Calculated properties

## Y$_2$Ga$_2$Se (space group No. 166)
r2SCAN results
lattice constant a: 4.110 Å
lattice constant c: 22.87 Å
density: 5.902 g/cm³
mean distance to the nearest neighbour: 2.749 Å
shortest distance from Ga to its first shell of neighbours: 2.449 Å
longest distance from Ga to its first shell of neighbours: 2.449 Å

## Mg$_5$ZrTa$_3$ (space group No. 15)
MS-B86bl results
density of states within about 0.4 eV of the Fermi level: 0.587 states/eV per atom

## HfTa4C3N (space group Cm), +0.5% uniaxial strain along [100]
PBEsol results
volume: 12.1 Å³/atom

## NbAu$_5$ (space group No. 65)
HSE06 results
volume: 17.6 Å³/atom